r2SCAN+rVV10 predicts that Fe3Zn3As4 in C2/m has a density of 6.98 g/cc, a formation energy with respect to competing phases of 74 meV/atom, an atomisation energy per atom of 3.29 eV atom⁻¹ and a DOS at the Fermi level of 0.27 per eV per atom.

DFT (r2SCAN) gives the strontium manganese platinum telluride SrMn$_2$PtTe$_6$ in P$\bar{3}$m1 (remark: the magnetic order is undecided) a net magnetization of 0.8 μ_B/atom.